intermetallic MoPd4 [I4/m] (+3% biaxial strain parallel to (001)) was studied in r²SCAN, where its lattice constant a equals 6.392 Å, its lattice constant c equals 3.700 Å, its density equals 11.46 g/cm³, its mean distance to the nearest neighbour equals 2.706 Å, its shortest distance from Pd to its first shell of neighbours equals 2.706 Å and its longest distance from Pd to its first shell of neighbours equals 2.946 Å.

Within HSE06+BSE, Ba2LaSbO6 [Fm-3m] is found to have a refractive index at 589 nm with excitons of 2.074.